DFT results

According to DFT (PBEsol), orthorhombic V6B3C (Amm2) has an energy of formation of -0.7 eV/atom.
According to MACE-MPA-0 (machine-learned potential), tetragonal Ti2Sn (I4/mmm) has an energy of formation of -0.3 eV/atom.
According to HSE06 hybrid DFT, orthorhombic GaBiSe4 (Cmmm) (remark: doubtful: it relaxed to a cell whose proportions differ from the given one's by over 8%) has an energy of formation of 0.0 eV/atom.
According to DFT (PBEsol), tetragonal LaPdAs (I4_1md) has an energy of formation of -1.2 eV/atom.
At the MS-PBEl level, AlLaSn (I4/mmm) (remark: doubtful: it includes the strain energy of another functional's geometry) shows an energy of formation of -0.6 eV/atom.
According to PET-MAD-S 1.6 (machine-learned potential), trigonal NaLiGeF6 (P312) has an energy of formation of -3.0 eV/atom.
According to DFT (PBEsol), rhombohedral HgMn3S2Te2 (R3m) (remark: not the ground state) has an energy of formation of -0.1 eV/atom.
At the r2SCAN+D3(BJ)-ATM level, orthorhombic SrInAlTe2Se2 (Pnc2) shows an energy of formation of -1.1 eV/atom.
At the r2SCAN meta-GGA level, rhombohedral Pb2Cd3STe4 (R3m) shows an energy of formation of -0.5 eV/atom.
At the r2SCAN meta-GGA level, monoclinic AlInGa4P4Sb2 (C2) shows an energy of formation of -0.4 eV/atom.
At the WC level, MgCu2Zn (P4/mmm) (remark: doubtful: it includes the strain energy of another functional's geometry) shows an energy of formation of -0.1 eV/atom.
At the r2SCAN+D3(BJ) level, Ga2S2BrI (Pmm2) shows an energy of formation of -0.8 eV/atom.